Calculated properties

In6AuAg2Ni3Pd3 (space group #146)
functional: hybrid DFT (HSE06)
volume: 18.2 Å³/atom

PbFeBa2F6 (space group #123), on the lattice of Ba2FePbO6
functional: DFT (PBEsol)
density of states within about 0.2 eV of the Fermi level: 0.614 states/eV per atom
spin polarisation near the Fermi level: -66.75 %
largest spin moment on one atom: 2.786 μB

HfSiO4 (space group #141), +1% biaxial strain in the (001) plane
functional: GLLB-SC
calculated band gap: 8.75 eV
measured: unstrained HfSiO4 (amorphous): band gap = 6.0 eV

Cu2CaSiSe3Te (space group #40)
functional: rMS-RPBEl
remark: doubtful: it includes the strain energy of another functional's geometry
energy relative to the Cm order with 54% unlike pairs: 6.146 meV/atom